Compound & Symmetry & Case & measured & Functional & Remark & Result \\
\hline
cubic perovskite lanthanum iron oxide & - & - & LaFeO3 (orthorhombic perovskite, Pnma): saturation moment per atom = 0.0088 μB (single crystal, in a saturating field, weak ferromagnetic moment of canted antiferromagnet, bulk) & PBE & - & net moment 0.61 μB/atom \\
LaSi2TaO8 & I-4m2 & - & - & revPBE & - & calculated band gap 2.97 eV \\
Li2FeGe2O6 & Fdd2, no. 43 & - & - & PBE+U & - & largest spin moment on one atom 3.720 μB \\
Ta3SbS10 & Pmm2, no. 25 & - & - & PBEsol & - & volume 25.6 Å³/atom \\
SrMgTi2O6 & P4mm, no. 99 & - & - & PBEsol & doubtful & hole mass (harmonic mean over directions) 1.583 m_e \\
Ga2AlAs3 & Imm2, no. 44 & (001)-plane biaxial strain: -2% & - & GFN1-xTB (tight binding) & - & energy relative to the unstrained cell 5.120 meV/atom; mean in-plane stress, positive in tension -1.825 GPa \\
GeSe (germanium(II) selenide) & - & sheet, cell parameters taken from GeS & - & r2SCAN & - & ionization energy 3.60 eV \\
In2GaN3 & P3m1, no. 156 & - & - & PBE & doubtful & elastic constant C44 51.13 GPa; Poisson's ratio (Hill average) 0.307; Vickers hardness (empirical estimate) 8.815 GPa; longitudinal speed of sound in a polycrystal 5.701 km/s; transverse speed of sound in a polycrystal 3.010 km/s; elastic Debye temperature 409.3 K \\